Simulation summary

## free-standing TiO$_2$(110) thin film (rutile, P42/mnm, 4 cation layers), 2×1 cell, with 2 H2O taken up on each face per 38 Å² cell
r2SCAN on r2SCAN+rVV10 geometries results
remark: not checked against measurements; these methods wrongly put other TiO2 phases below rutile
total energy referenced to the bulk P42/mnm rutile phase and isolated H$_2$O molecules (T = 0 K): -65.4 meV per cation